Simulation summary

Formula, Symmetry, Functional, Volume [Å³ per atom]
SiTi, I-4m2, PBE, 16.0